DFT results

crystal, symmetry, method, remark, highest zone-center phonon frequency [cm⁻¹]
monoclinic C7H3F2Bi, "P2_1/m, no. 11", rVV10, without LO-TO splitting, 3169
monoclinic Au8Zn2Cd, "C2/m, no. 12", MACE-MPA-0 (machine-learned potential), without LO-TO splitting, 147
Hg2Be3Se3Te2, Cm, MACE-MPA-0 (machine-learned potential), without LO-TO splitting, 501
orthorhombic Mg4Co, "Ibam, no. 72", DFT (PBEsol), without LO-TO splitting, 282
monoclinic ordered PtCoGe0.5Si1.5, "Pm, no. 6", MACE-MPA-0 (machine-learned potential), without LO-TO splitting, 374
tetragonal TaPd6Bi, "P4/mmm, no. 123", rev-vdW-DF2, without LO-TO splitting, 206
monoclinic SrSnSb2O8, "C2/m, no. 12", SevenNet-l3i5 (machine-learned potential), without LO-TO splitting, 778
SrIrPd, Imma, HSE06 hybrid DFT, without LO-TO splitting, 210